Ir₂SnGeSe₈ (space group #2)
functional: LAK
remark: doubtful: it includes the strain energy of another functional's geometry
energy of mixing from IrSnSe4 and IrGeSe4 in the C2/m structure: 5.543 meV/atom